{"formula": "orthorhombic RhW₄MoTa₆", "sg": "Imm2", "xc": "GGA-PBEsol", "density of electronic states g(E) within roughly 0.4 eV on either side of the Fermi level [states/eV per atom]": 0.542}
{"formula": "V4O9", "sg": "Pnma", "case": "+1.5% uniaxial strain along [010]", "xc": "rev-vdW-DF2", "density of electronic states g(E) within roughly 0.4 eV on either side of the Fermi level [states/eV per atom]": 0.279, "spin polarisation near the Fermi level [%]": 51.01, "highest spin moment of any atom [μ_B]": 1.048}
{"formula": "trigonal Mo₃TiS₆Te₂", "sg": "P3m1", "xc": "LDA", "density of electronic states g(E) within roughly 0.4 eV on either side of the Fermi level [states/eV per atom]": 0.216}
{"formula": "cubic RhBaSi", "sg": "P2₁3", "case": "under biaxial strain of -3% in the (110) plane", "xc": "LDA", "density of electronic states g(E) within roughly 0.4 eV on either side of the Fermi level [states/eV per atom]": 0.677}
{"formula": "tetragonal PtZr₂SiGe", "sg": "I4/m", "case": "fixed Ti₂PtSiGe cell", "xc": "N12", "density of electronic states g(E) within roughly 0.4 eV on either side of the Fermi level [states/eV per atom]": 0.419}
{"formula": "orthorhombic IrUGe₂", "sg": "Immm", "xc": "MS1", "density of electronic states g(E) within roughly 0.4 eV on either side of the Fermi level [states/eV per atom]": 0.889, "spin polarisation near the Fermi level [%]": 57.20, "highest spin moment of any atom [μ_B]": 2.259}
{"formula": "Nb11Cr", "sg": "Cmmm", "xc": "GGA-PBEsol", "density of electronic states g(E) within roughly 0.4 eV on either side of the Fermi level [states/eV per atom]": 1.323, "GH [GPa]": 26.17, "E_Hill [GPa]": 74.99, "ν (Hill average)": 0.433, "isotropic aggregate VP [km s⁻¹]": 5.018, "isotropic aggregate VS [km s⁻¹]": 1.730}
{"formula": "CrPd2", "sg": "P21/m", "case": "-2.4% biaxial strain in the (001) plane", "xc": "r²SCAN", "density of electronic states g(E) within roughly 0.4 eV on either side of the Fermi level [states/eV per atom]": 0.944, "highest spin moment of any atom [μ_B]": 3.355}
{"formula": "rhombohedral Pb₃GeSi₁₀", "sg": "R3m", "case": "fixed Sn₃GeSi₁₀ cell", "xc": "GGA-PBEsol", "density of electronic states g(E) within roughly 0.4 eV on either side of the Fermi level [states/eV per atom]": 0.159}
{"formula": "cubic AlAgPdHf", "sg": "P-43m", "xc": "optB86b-vdW", "density of electronic states g(E) within roughly 0.4 eV on either side of the Fermi level [states/eV per atom]": 0.419}
{"formula": "tetragonal GaAg₂O₄", "sg": "I4₁/a", "xc": "rMS-RPBEl", "remark": "doubtful: the average over energy may be far from the value at the Fermi level itself, and can even change the other way", "density of electronic states g(E) within roughly 0.4 eV on either side of the Fermi level [states/eV per atom]": 0.491}
{"formula": "orthorhombic AlPdLu", "sg": "Pnma", "case": "uniaxially strained by +3% along [001]", "xc": "r²SCAN", "density of electronic states g(E) within roughly 0.4 eV on either side of the Fermi level [states/eV per atom]": 0.434, "strain energy per atom [meV atom⁻¹]": 3.988, "tension-positive uniaxial stress [GPa]": 2.347}